GeSnO3 [Amm2]
functional: GW (G0W0@PBE)
calculated smallest direct gap: 3.908 eV